DFT results

formula	case	theory	remark	yttrium-89 principal hyperfine coupling closest to zero [MHz]	yttrium-89 principal hyperfine coupling of intermediate magnitude [MHz]	⁸⁹Y principal hyperfine coupling constant (largest in magnitude) [MHz]
C-type yttrium oxide	interstitial hydrogen atom complexed with silicon replacing yttrium (H_i–Si_Y), charge +1, spin 1/2, on the Y site with 6 O at a mean 2.28 Å, about C1 symmetry, nucleus: Y with 6 O at 2.22 to 2.34 Å, 3.57 Å from the atom with the most spin	HSE06	this charge is never the stable one; the isotropic part lacks core polarization	-7.24	-7.27	-9.14